Calculated properties

compound, symmetry, method, remark, density of states within about 0.2 eV of the Fermi level [states/eV per atom]
rhombohedral Sn4Ag3, "R-3m, #166", r2SCAN-L, "doubtful: the k-mesh, or the interpolation on it, may be too coarse", 0.434